Crystal & Symmetry & System & Method & H-Zr bond distance at the defect in the 96-site cell with one k-point [Å] \\
\hline
HfZrO4 & Pc & Al on Hf's site next to interstitial H, polar orthorhombic phase, Hf and Zr in alternate (001) planes, charge -2, C1 symmetry & HSE06 at r2SCAN's lattice & 1.980 \\